Simulation summary

| Crystal | System | Functional | Remark | ¹⁷O quadrupole coupling C_Q (eQV_zz/h) [MHz] |
|---|---|---|---|---|
| amorphous indium-gallium oxide (1:5 In:Ga) | O atom (bonded to 1 In and 2 Ga; 3.68 Å from the defect) at an O vacancy (charge +2; the missing O was bonded to 3 Ga; nearest metals Ga at 2.1 Å, Ga at 2.3 Å, Ga at 2.7 Å, Ga at 2.7 Å and Ga at 3.8 Å) | LAK on r2SCAN geometries | such values missed their lab check; a learned potential made the glass | -4.08 |